r2SCAN+rVV10 gives SnAuYTe₃ in P2₁/m, monoclinic a V/N of 29.6 A^3/atom.

DFT-r2SCAN predicts that CoFeZrSc in P4mm, tetragonal has a V/N of 15.9 A^3/atom.

DFT-r2SCAN predicts that UCu4Au in F-43m has a V/N of 15.1 A^3/atom.

DFT-r2SCAN gives TiHfGe in P6̄2m, hexagonal a V/N of 17.6 A^3/atom.

DFT-r2SCAN predicts that Al₂Pt₂NiCoTi₂ in P4̄m2, tetragonal has a V/N of 13.9 A^3/atom.

r2SCAN+rVV10 gives Ba₂SiSe₄ in P2₁/c, monoclinic a V/N of 30.2 A^3/atom.

DFT-r2SCAN gives Hf2VB6 in P6/mmm a V/N of 9.3 A^3/atom.

DFT-r2SCAN predicts that Hf6CoRh5 in Cmmm has a V/N of 17.1 A^3/atom.